TaMo3Au2 (No. 38) / r2SCAN+D3(BJ)-ATM+SOC / density of states within about 0.2 eV of the Fermi energy 0.647 states/eV per atom
Zr2SSeTe2 (P3m1), +1.6% uniaxial strain along [11-20], other dimensions held / r2SCAN+D3(BJ) / density of states within about 0.2 eV of the Fermi energy 0.373 states/eV per atom / strain energy per atom 2.115 meV/atom / axial stress under uniaxial loading (tensile positive) 1.585 GPa
NbW3 (No. 71) / LDA / density of states within about 0.2 eV of the Fermi energy 0.402 states/eV per atom / ⟨vF⟩ 7.731 10⁵ m/s
MgPtPdSn (No. 216), using the MgPtPdAl cell parameters / PBEsol / density of states within about 0.2 eV of the Fermi energy 0.320 states/eV per atom / ⟨vF⟩ 10.14 10⁵ m/s / polarization-averaged intraband plasma energy 7.851 eV / product of resistivity and electron mean free path, averaged over directions 8.371 10⁻¹⁶ Ω m²
ScTiW4 (F-43m) / LDA (VWN) / density of states within about 0.2 eV of the Fermi energy 0.745 states/eV per atom
LaPtSi3 (No. 107), using the LaPtGe3 cell parameters / r2SCAN+SOC / density of states within about 0.2 eV of the Fermi energy 0.279 states/eV per atom
SrPt3Tl2 (P6/mmm) / optB88-vdW / density of states within about 0.2 eV of the Fermi energy 0.301 states/eV per atom
ZrHfNbN3 (No. 156), (0001) biaxial strain, ε = -2.25% / LDA / density of states within about 0.2 eV of the Fermi energy 0.332 states/eV per atom / mean in-plane normal stress in the tension-positive convention -11.53 GPa
LaSc2N (No. 166), using the YSc2N cell parameters / MS-PBEl / density of states within about 0.2 eV of the Fermi energy 1.075 states/eV per atom / ⟨vF⟩ 2.814 10⁵ m/s
LaYInAl (No. 216) / rev-vdW-DF2 / density of states within about 0.2 eV of the Fermi energy 0.462 states/eV per atom / ⟨vF⟩ 4.614 10⁵ m/s / arithmetic mean of the Voigt and Reuss shear moduli 25.97 GPa / E_VRH 67.54 GPa / elastic constant C11 70.16 GPa / elastic constant C12 49.44 GPa
1T-TiTe2 (P-3m1), on the lattice of TaTe2 / rVV10 / density of states within about 0.2 eV of the Fermi energy 0.517 states/eV per atom / ⟨vF⟩ 3.954 10⁵ m/s
Zr2Al (I4/mcm), +4.5% uniaxial strain along [100] / r2SCAN / density of states within about 0.2 eV of the Fermi energy 1.116 states/eV per atom / strain energy per atom 11.69 meV/atom / axial stress under uniaxial loading (tensile positive) 4.138 GPa
PbGe (Pmm2), on the lattice of SnGe / AM05 / density of states within about 0.2 eV of the Fermi energy 0.177 states/eV per atom
Au2AgZn4 (No. 166), using the Au2CuZn4 cell parameters / r2SCAN / density of states within about 0.2 eV of the Fermi energy 0.243 states/eV per atom
PdNi2Al (P4/mmm) / WC / density of states within about 0.2 eV of the Fermi energy 1.011 states/eV per atom / ⟨vF⟩ 2.432 10⁵ m/s / spin polarisation of the electronic states near the Fermi level -24.23 % / max. atomic spin moment ms 0.218 μ_B
ZnRh2 (No. 227), using the MgRh2 cell parameters / r2SCAN (remark: doubtful) / density of states within about 0.2 eV of the Fermi energy 0.802 states/eV per atom